First-principles data

zircon-type HfSiO4, Si on the Hf site next to an Y-on-Hf substitution (Si_{Hf}–Y_{Hf}), charge -1, atom: O with 2 Si at 1.63 to 1.72 Å and 1 Y at 2.25 Å, 1.7 Å from the defect | r²SCAN | ground-state q_Bader(O) -1.60 e | shift in the QTAIM atomic charge of O from its value in the defect-free crystal -0.12 e
reaction of HF with GeH2(SiH3)–SiH3 (model compound for SiGe) that cleaves the Ge–Si linkage in aqueous solution, 6 further explicit waters, etchant at 1 mol/L, direct path with no adduct | r2SCAN-D4/SMD//B3LYP-D4 (remark: this method missed its lab check; the change with temperature is unreliable; ωB97M-V's barriers for Ge and SiGe are far above those from measured etch rates) | common logarithm of the transition-state theory (TST) rate per bond per second in 1 molar etchant at 80 °C -12.9
amorphous In-Ga-O with In:Ga = 2:1, O vacancy (charge +1; the missing O was bonded to 2 In and 1 Ga; nearest metals In at 2.0 Å, Ga at 2.0 Å, In at 2.0 Å, In at 3.5 Å and In at 3.9 Å) | HSE06 (remark: not checked against measurements; a learned potential made the glass; the structure isn't a minimum in HSE06; it may ionize in a larger cell) | excess energy over the mean of the next higher and next lower charge states (positive means never the ground state) 1.07 eV
Be and Hf co-doped wurtzite GaN (8.33% and 8.33% of cation sites, respectively), stress-free, one quasi-random Ga40Be4Hf4N48 cell, uniform polarization reversal through the layered hexagonal structure | r²SCAN (remark: not checked against measurements) | energy barrier for polarization reversal 370.4 meV per formula unit | E_reversed − E_initial (dopants fixed in place) -5.1 meV per formula unit | spontaneous polarization Ps (half the switched charge along c) 129.6 μC/cm2
ordered Hf0.5Zr0.5O2 (Pc), Y-on-Hf substitution next to interstitial H (Y_{Hf}–H_{i}), polar orthorhombic phase, Hf and Zr in alternate (001) planes, charge -1, spin 1/2, about C1 symmetry | PBEsol on HSE06 geometries (remark: this charge is never the stable one) | summed spin population Σρ(H) 0.20 electrons | summed spin population Σρ(Hf) 0.08 electrons | summed spin population Σρ(O) 0.28 electrons | summed spin population Σρ(Y) 0.02 electrons | summed spin population Σρ(Zr) 0.42 electrons
a-InGaZnO (In:Ga:Zn = 1:4:1), O atom (bonded to 2 Ga and 1 Zn; 2.75 Å from the defect) at interstitial H (charge -1; as H on metal; nearest metals In at 1.7 Å, Ga at 2.6 Å, In at 2.7 Å, Ga at 2.8 Å and Zn at 2.8 Å) | r²SCAN (remark: such values missed their lab check; a learned potential made the glass; usually not the lowest form at this charge) | ¹⁷O NMR quadrupolar coupling parameter C_Q 5.43 MHz | ηQ 0.64
dried a-SiO2 slab with a free OH coverage of 1.4 nm⁻² and strained Si exposed at the surface, C atom (bonded to 3 H and Hf, and to Si of the surface) of intact adsorbed HfCp2Me2, coverage 0.69 per nm² | HSE06 ΔSCF on r2SCAN+rVV10 geometries (remark: not checked against measurements; one small patch, and a learned potential made the glass; the surface is metastable, as it has a lower form; partly dissociated, with a bond stretched by over 18%; at best metastable, as a reacted form is lower) | core-level C 1s binding-energy shift (relative to C bonded to 3 H and Hf in gaseous HfCp2Me2) 2.64 eV
Al3Sc (Pm-3m), free-standing 3.07 nm thick (111) film, 13 atomic layers, with 3.5 F atoms/nm² adsorbed in an ordered layer on the top face, 300 K, current along [10-1] | PBEsol on rescaled r2SCAN geometries (remark: not checked against measurements) | ballistic Landauer conductance per width 14.4 G₀/nm | G_ballistic/A 0.366 ×10¹⁵ S/m² | ratio of ballistic conductance per cross-sectional area to that of the bulk 0.635 | conductivity relative to bulk at the same constant relaxation time 0.401 | ballistic conductance normalised by that of the bare film for the same transport direction 0.960